crystal; space group; case; functional; remark; ΔE_sub [eV]
vanadium hafnium molybdenum oxide V2HfMoO8; Cmmm, #65; Nb_V defect, 1 in 4; DFT-r2SCAN; doubtful: it includes the strain energy of another functional's geometry; -0.81